Simulation summary

Task: estimate the DFT (r2SCAN) result for the (1 0 0) surface plane of Pd-Ni compound Pd₅Ni₂ (space group I4/mmm) (4.0-Å-thick slab) (remark: doubtful: it includes the strain energy of another functional's geometry).
Answer: surface energy 1.9 J/m2

Task: estimate the HSEsol result for a thin (001)-oriented layer of La-Ru-Sn compound LaRuSn (slab thickness of about 10 Å, indexed in the ordered cell, La atoms nearest the surface replaced with Lu).
Answer: work function 3.3 eV

Task: estimate the PET-OMat-S (machine-learned potential) result for the (110) surface of ZrNiCuAl (space group F-43m) (6.5 Å film).
Answer: surface energy 1.7 J/m2

Q: What does hybrid DFT (HSE06) give for the (001) surface of TlI3 (space group Pnma) (4.8 Å film)?
A: The mean distance to the nearest neighbour is 3.024 Å, the distance between the film's outermost nuclei is 5.017 Å and the shortest distance between two atoms is 2.816 Å.

Task: estimate the DFT (r2SCAN) result for the neutral Mo vacancy in Ta-W-Mo compound Ta₃W₄Mo₂ (space group P-3m1) (supercell size: 36 atoms, reference: pure elements).
Answer: formation energy 5.3 eV

Q: What does HISS give for the (010) surface of Ba3Ge4 (space group Immm) (7.5 Å film)?
A: The density of states within about 0.2 eV of the Fermi level is 0.411 states/eV per atom.

Task: estimate the r2SCAN+D3(BJ)-ATM result for neutral H at an interstitial site in Ba-La-Pt compound BaLa₂Pt (space group R-3m) (28-atom supercell).
Answer: density of states within about 0.4 eV of the Fermi level 1.319 states/eV per atom

Task: estimate the DFT (PBEsol) result for the (1 1 0) surface plane of Ta-Mn-Ru compound Ta₂MnRu (space group P4/mmm) (8.7-Å-thick slab).
Answer: net magnetic moment 0.0 μB/atom

Q: What does DFT (r2SCAN) give for the (1 1 0) surface plane of Ca-Mg-Ga compound CaMgGa₂ (space group Fm-3m) (4.9-Å-thick slab) (remark: doubtful)?
A: The work function is 3.1 eV.

Task: estimate the DFT (PBEsol) result for As substituting for Cu in cupric oxide (space group P4₂/mmc) (1/16 substitution).
Answer: density of states within about 0.4 eV of the Fermi level 0.589 states/eV per atom

Q: What does HISS give for the (1 1 0) surface plane of Co-Pd-Al compound CoPd₄Al₅ (space group P4/mmm) (8.5-Å-thick slab)?
A: The net magnetic moment is 0.2 μB/atom.

Q: What does DFT (PBEsol) give for Ba4Mg5Y (space group P4/mmm)?
A: The lowest optical phonon at the zone centre (negative if imaginary) is 36.58 cm⁻¹.

Task: estimate the DFT (r2SCAN) result for the (0 0 1) surface plane of gadolinium cobalt aluminum germanide Gd₂CoAl₄Ge₂ (space group I4/mmm) (9.7-Å-thick slab).
Answer: net magnetic moment 1.6 μB/atom

Task: estimate the OFR2 result for Mn2Co4ZnIn (space group P4/mmm).
Answer: net magnetic moment 1.0 μB/atom

Task: estimate the r2SCAN+D3(BJ)-ATM+SOC result for 1T-platinum disulfide (space group P-3m1).
Answer: mean electron effective mass 0.34 m_e

Task: estimate the SCAN+rVV10 result for Sb substituting for Sn (site 3 of 6) in GeSi₅Sn₆ (space group Pm) (1/12 substitution).
Answer: density of states within about 0.4 eV of the Fermi level 0.212 states/eV per atom

Q: What does DFT (PBEsol) give for Sc3Rh4Zn (space group R-3m)?
A: The formation energy is -0.9 eV/atom.

Task: estimate the HISS result for the (001) surface of NaO2Cl (space group C2/c) (11.4 Å film) (remark: doubtful: it includes the strain energy of another functional's geometry).
Answer: surface energy 0.2 J/m2

Task: estimate the rVV10 result for a sheet of Sn4SSe7 (space group Cm) (1 layer) (remark: doubtful).
Answer: electron affinity 5.5 eV

Q: What does r2SCAN-L give for a thin (100)-oriented layer of V-W compound VW (≈8 Å thick, V → Zr substitution at the outermost V sites)?
A: The work function is 3.8 eV.

Q: What does DFT (PBEsol) give for the neutral Ti vacancy (site 3 of 3) in Ti-Co compound Ti₇Co₃ (space group P6₃mc) (40-atom supercell, Ti-rich conditions)?
A: The formation energy is 2.1 eV.

Q: What does hybrid DFT (HSE06) give for the (11-20) surface of MnFe2Ni (space group P3m1) (4.9 Å film) (remark: doubtful: it includes the strain energy of another functional's geometry)?
A: The surface energy is 1.3 J/m2.

Q: What does SevenNet-0 (machine-learned potential) give for Cu substituting for Hg in CdHgOSe (space group Pca2₁) (1/8 substitution)?
A: The substitution energy is -0.2 eV.

Q: What does DFT (PBEsol) give for the (10-10) surface of La3AuGa3Ge2 (space group P-62m) (18.9 Å film)?
A: The density of states within about 0.2 eV of the Fermi level is 0.469 states/eV per atom.

Task: estimate the r2SCAN+SOC result for the (0001) surface plane of Mg-In compound Mg₂In₇ (space group P-31m) (21.9-Å-thick slab) (remark: doubtful: the k-mesh, or the interpolation on it, may be too coarse).
Answer: work function 4.1 eV

Q: What does DFT (PBEsol) give for the neutral O vacancy (4-fold site) in MgO₈S₂Sr (space group R-3) (supercell size: 48 atoms, reference: pure elements)?
A: The formation energy is 3.0 eV.

Task: estimate the DFT (PBEsol) result for the Ti-Pt compound TiPt₃ (space group I4/mmm).
Answer: calculated band gap 0.0 eV

Task: estimate the DFT (r2SCAN) result for CdSSe₄Zn₄(1 0 0) surface (space group I-4m2) (8.0-Å-thick slab).
Answer: calculated smallest direct gap 2.126 eV

Q: What does AM05 give for a neutral P-on-S antisite in Cs2Al2P2S (space group C2/m) (35-atom cell, from the pure elements) (remark: doubtful: it includes the strain energy of another functional's geometry)?
A: The formation energy is 2.7 eV.

Task: estimate the PBEsol+U result for In substituting for Fe in lithium lanthanum iron oxide LiLa₂FeO₆ (space group R-3) (1/4 substitution) (remark: not the ground state).
Answer: net spin moment of the cell 9.058 μB and largest spin moment on one atom 2.855 μB

Q: What does HSEsol give for the cesium aluminum selenide CsAlSe₂ (space group C2/c)?
A: The mean electron effective mass is 0.28 m_e.

Q: What does DFT (r2SCAN) give for In substituting for Pb (9-fold site) in Sr5Pb3F (space group Fmmm) (1 in 12)?
A: The density of states within about 0.4 eV of the Fermi level is 0.564 states/eV per atom.